Formula  System  Functional  Distance from the As atom to its nearest neighbour, Te (charge +1) [Å]  Displacement of the As atom from the lattice site (charge +1) [Å]  Distance from the As atom to its nearest neighbour, Te (charge 0) [Å]  Displacement of the As atom from the lattice site (charge 0) [Å]  Distance from the As atom to its nearest neighbour, Cd (charge -1) [Å]  Displacement of the As atom from the lattice site (charge -1) [Å]
sphalerite-type cadmium telluride  As_Cd  DD-RSH-CAM  2.72  0.09  2.72  0.80  2.69  1.04